Ta6S11Br (space group P31m) (close pair) was studied in r2SCAN+D3(BJ)-ATM (remark: doubtful: the cells may differ in a second way, such as a distortion that only some of them made, so their differences needn't come from the stated change), where its interaction energy of the pair (negative for attraction) equals 0.098 eV.
WMo3SeS7 (space group Cm) was studied in r2SCAN+D3(BJ)-ATM (remark: doubtful: it includes the strain energy of another functional's geometry), where its energy of mixing from Mo3WS8 and Mo3WSe8 in the Imm2 structure equals -0.206 meV/atom.
Sn at the Zn position in AlZnFe2 (space group I4/mmm) (1 in 9) was studied in PET-OMat-S (machine-learned potential), where its substitution energy equals 1.03 eV.
Within GGA-PBEsol, Ge at the Si position (site 3 of 3) in Fe8Mn3Si5 (space group Pm-3m) (20% Ge) is found to have a density of states within about 0.4 eV of the Fermi level of 0.683 states/eV per atom, a spin polarisation near the Fermi level of 77.57 %, a net spin moment of the cell of 9.005 μB and a largest spin moment on one atom of 2.573 μB.